Computed values

crystal	space group	system	functional	remark	result
clean W(110)	-	reaction Hf(MeCp)2Me(OMe) → Hf(MeCp)2(OMe)* + Me* (Hf(MeCp)2Me(OMe) = methoxo(methyl)bis(methylcyclopentadienyl)hafnium) at a full inhibitor layer of acetic acid (bound by AcOH → C2H3O2* + ½ H2; 7.4 per nm²), less one molecule per cell,, 1.48 nm² supercell	r2SCAN+rVV10	not checked against measurements; from a constrained structure, not a true saddle; the inhibitors move aside, over an unknown barrier	transition-state energy relative to the separated reactants 3.47 eV; surface reaction barrier starting from the adsorbed state 4.02 eV; change in transition-state energy on inhibition, inhibited minus uninhibited, most favourable site on each surface 6.55 eV
TS2 for Y–O cleavage in YF₂(H₂O)-OY(OH)₂(H₂O) (Y₂O₃ cluster model) by HF + H₃O⁺ in water	-	3 further explicit waters, etchant at 1 mol/L, its parts already together, a path on which the metal first binds the new group; at this point: Y-O breaks	B3LYP-D4/C-PCM	-	interatomic distance r(Y-O) for the bond to the departing group 3.192 Å; modulus of the imaginary frequency ω_i 92 1/cm
Ba-doped tetragonal (P42/nmc) HfO₂ with Ba on 3.12% of cation sites and compensating vacancies on 1.56% of O sites	-	in-plane lattice fixed to the polar phase's (111) plane at -3% biaxial strain, most stable orientation of this phase, one Hf₃₁BaO₆₃ special quasirandom structure	r2SCAN	the same calculation in r2SCAN+rVV10 missed its lab check; the tetragonal cell is distorted, and is tetragonal only on average	total energy relative to the ferroelectric orthorhombic (Pca2_1) film 13.0 meV per formula unit
polar orthorhombic (Pca21) Hf₀.₅Zr₀.₅O₂ with Ga on 6.25% of the cation sites and compensating vacancies on 1.56% of the O sites	-	(111) film, +1% biaxial strain, Hf₁₅Zr₁₅Ga₂O₆₃ SQS cell, homogeneous polarization switching with polar and spacer layers interchanged	r2SCAN+rVV10	this method missed its lab check; real films switch at far lower fields	intrinsic switching field from the maximum slope of the energy path, forward 9.3 MV/cm; theoretical intrinsic coercivity from the steepest slope of the polarization-reversal path, backward 6.2 MV/cm
amorphous Al₂O₃/amorphous In₃GaZn₂O₈ heterostructure	-	O atom (bonded to 1 H at 0.98 Å, 1 Zn at 1.95 Å and 1 In at 2.16 Å; bonded to the added H; 4.1 Å into the amorphous In3GaZn2O8 from the interface) at an O vacancy with added 2 H (charge +2; 6.0 Å into the amorphous In3GaZn2O8 from the interface) in a stack	PBEsol ΔSCF on HSE06 geometries	atoms' shifts narrowly missed their lab check; one small model of the interface; includes a wider rearrangement of the stack; the passivant doesn't stay bonded at the defect	O 1s core-level shift (CLS) referenced to the same atom in the defect-free cell 2.10 eV; contribution of initial-state effects to the oxygen 1s XPS shift compared with the same atom without the defect 1.40 eV; contribution of final-state screening to the oxygen 1s XPS shift compared with the same atom without the defect 0.70 eV
SiC	F-43m	Sn on Si's site at the intrinsic stacking fault on (111), charge 0, relative to its site in the bulk	HSE06 on r2SCAN geometries (VASP)	not checked against measurements	E_seg (hexagonal stacking, 0.3 Å from the fault midplane toward the cation face) -0.044 eV; site energy at 2.2 Å from the fault center toward the anion face (hexagonal stacking) -0.040 eV
InGaZnO₄ quenched into the amorphous state at 270 K ps⁻¹	-	In atom (bonded to 6 O; to 5 O without the defect; 3.20 Å from the defect) at an O vacancy holding two H (charge +2; as one H on metal and a hydroxyl; the missing O was bonded to 3 Zn; nearest metals Zn at 1.8 Å, Zn at 2.2 Å, Zn at 2.5 Å, Zn at 3.2 Å and In at 3.7 Å)	r2SCAN	not checked against measurements; a learned potential made the glass; without the cell's charged background, about 0.2 eV higher per unit of positive charge; with the core hole its sign may differ	initial-state contribution to the In 1s binding energy shift from the average over In atoms in the defect-free film 0.10 eV; change in the atom's initial-state In 1s binding energy on introducing the defect -0.12 eV
gas-phase reaction Rh(CO)3 → Rh(CO)2 + CO	-	-	a collision-limit estimate on CCSD(T)//PBE0-D3(BJ)	not checked against measurements	log10 of the upper-bound first-order rate constant (s⁻¹) in the high-pressure limit at 200 °C 3.1; log10 of the upper-bound first-order rate constant (s⁻¹) in the high-pressure limit at 300 °C 5.6; log10 of the upper-bound first-order rate constant (s⁻¹) in the high-pressure limit at 400 °C 7.4